At the HSE06 level, the (110) surface of RhNiZn2 (Fm-3m) (4.1 Å film) shows a density of states within about 0.2 eV of the Fermi energy of 0.264 states/eV per atom. According to PBEsol, a slab model of the (100) surface of CrP2 (chromium diphosphide) (thickness of about 7 Å, with substitution of the outermost Cr by Mo) has a density of states within about 0.2 eV of the Fermi energy of 0.543 states/eV per atom. At the r2SCAN level, a slab model of the (10-10) surface of AlCu2Ba (film thickness ~7 Å, plane indexed on the ordered lattice, Co replacing the outermost Cu atoms) (remark: doubtful) shows a density of states within about 0.2 eV of the Fermi energy of 0.765 states/eV per atom. According to PBEsol, rhombohedral BiCuSr (R3m) has a density of states within about 0.2 eV of the Fermi energy of 0.185 states/eV per atom, a Hill-averaged shear modulus GH of 21.99 GPa, a VRH-averaged elastic modulus E of 56.24 GPa, an elastic constant C11 of 100.7 GPa, an elastic constant C12 of 32.30 GPa and an elastic constant C13 of 22.53 GPa. According to PBEsol, tetragonal InPd2Mg3 (P4/mmm) has a density of states within about 0.2 eV of the Fermi energy of 0.327 states/eV per atom. According to r2SCAN+rVV10, a (11-20)-oriented rhombohedral MoTi3C4 surface (R-3m) (film thickness 4.6 Å) has a density of states within about 0.2 eV of the Fermi energy of 0.459 states/eV per atom. At the HISS level, a (1 1 0)-oriented monoclinic Mo8W2Ta surface (C2/m) (film thickness 12.4 Å) shows a density of states within about 0.2 eV of the Fermi energy of 0.491 states/eV per atom. At the HSE06 level, a (0 0 1)-oriented orthorhombic WNb11 surface (Immm) (film thickness 4.9 Å) shows a density of states within about 0.2 eV of the Fermi energy of 0.631 states/eV per atom. At the r2SCAN+rVV10 level, the (10-10) surface of Sc3Pd2Ni (P-3m1) (7.9 Å film) shows a density of states within about 0.2 eV of the Fermi energy of 0.829 states/eV per atom. At the HSE06 level, the (110) surface of CrTaC2 (P4/mmm) (10.8 Å film) shows a density of states within about 0.2 eV of the Fermi energy of 0.173 states/eV per atom, a DOS spin polarization near EF of 39.51 % and a maximum local spin moment of 2.554 Bohr magnetons. According to r2SCAN, a (0 1 0)-oriented orthorhombic CoScP surface (Pnma) (film thickness 5.6 Å) has a density of states within about 0.2 eV of the Fermi energy of 0.533 states/eV per atom. At the HISS level, a (0 1 0)-oriented orthorhombic Al2Pd8Hf surface (Immm) (film thickness 10.3 Å) shows a density of states within about 0.2 eV of the Fermi energy of 0.187 states/eV per atom. According to r2SCAN+D3(BJ)+SOC, GeSeTe (C2/m) has a density of states within about 0.2 eV of the Fermi energy of 0.343 states/eV per atom. According to MS1, the (001) surface of RhPt2Bi4 (C2/m) (12.1 Å film) has a density of states within about 0.2 eV of the Fermi energy of 0.576 states/eV per atom. At the HSE06 level, a (1 1 0)-oriented orthorhombic Ba3O surface (Cmme) (film thickness 12.0 Å) shows a density of states within about 0.2 eV of the Fermi energy of 0.848 states/eV per atom. According to PBEsol, a (11-20)-oriented hexagonal Mo2CSi surface (P-6m2) (film thickness 5.9 Å) has a density of states within about 0.2 eV of the Fermi energy of 0.522 states/eV per atom. At the HSE06 level, a (10-10)-oriented hexagonal In3CuAg3 surface (P6_3/mmc) (film thickness 14.4 Å) shows a density of states within about 0.2 eV of the Fermi energy of 0.314 states/eV per atom. According to HSE06, a slab model of the (100) surface of In2Te (thickness of about 9 Å, with substitution of the outermost In by Au) has a density of states within about 0.2 eV of the Fermi energy of 0.452 states/eV per atom. At the HSE06 level, a (1 0 0)-oriented tetragonal MoNb surface (P4/nmm) (film thickness 4.5 Å) shows a density of states within about 0.2 eV of the Fermi energy of 0.849 states/eV per atom. According to r2SCAN+SOC, a (1 0 1)-oriented tetragonal AlPd2Pt surface (I4/mcm) (film thickness 4.4 Å) has a density of states within about 0.2 eV of the Fermi energy of 0.698 states/eV per atom. At the LDA level, a (001) film of Ta2W (about 10 Å thick, with Nb for the outermost Ta) shows a density of states within about 0.2 eV of the Fermi energy of 1.176 states/eV per atom. According to PBEsol, a (1 0 0)-oriented orthorhombic W3VN4 surface (Imm2) (film thickness 4.2 Å) has a density of states within about 0.2 eV of the Fermi energy of 0.591 states/eV per atom. At the PBEsol level, a (0 1 0)-oriented orthorhombic FeLa2Ge4 surface (Amm2) (film thickness 8.7 Å) shows a density of states within about 0.2 eV of the Fermi energy of 0.667 states/eV per atom, a DOS spin polarization near EF of -9.64 % and a maximum local spin moment of 1.395 Bohr magnetons. According to HSE06+D3(BJ), a sheet of Ti2SbTe2 (R-3m) (1 layer) has a density of states within about 0.2 eV of the Fermi energy of 0.425 states/eV per atom. At the MS1 level, a (0 1 0)-oriented monoclinic Ni3Si4 surface (C2/m) (film thickness 9.0 Å) shows a density of states within about 0.2 eV of the Fermi energy of 0.412 states/eV per atom. At the r2SCAN level, a (1 0 1)-oriented tetragonal ZnRh5Mo4 surface (P4/mmm) (film thickness 5.4 Å) shows a density of states within about 0.2 eV of the Fermi energy of 0.863 states/eV per atom. At the PBEsol level, tetragonal Cu2Pt3Mo (P4/mmm) shows a density of states within about 0.2 eV of the Fermi energy of 0.612 states/eV per atom. At the PBEsol level, a (1 1 0)-oriented cubic CuAuYMg surface (F-43m) (film thickness 4.7 Å) shows a density of states within about 0.2 eV of the Fermi energy of 0.955 states/eV per atom. According to rVV10, a slab model of the (0001) surface of PdRh (thickness ≈ 9 Å, indexed as {0001} in the underlying hexagonal cell, Ni substituted for the outermost Pd) has a density of states within about 0.2 eV of the Fermi energy of 2.148 states/eV per atom, a DOS spin polarization near EF of -26.94 % and a maximum local spin moment of 0.786 Bohr magnetons. At the r2SCAN+rVV10 level, Ti7Mn2 (C2/m) shows a density of states within about 0.2 eV of the Fermi energy of 0.900 states/eV per atom. According to PBEsol, a (11-20)-oriented rhombohedral AgAuPdLa surface (R3m) (film thickness 9.2 Å) has a density of states within about 0.2 eV of the Fermi energy of 0.514 states/eV per atom. At the PBEsol+SOC level, a (1 0 0)-oriented monoclinic AlCuCo surface (P2_1/m) (film thickness 15.4 Å) shows a density of states within about 0.2 eV of the Fermi energy of 0.869 states/eV per atom, a maximum local spin moment of 1.405 Bohr magnetons and a largest magnitude of the atomic orbital moment μL of 0.105 Bohr magnetons.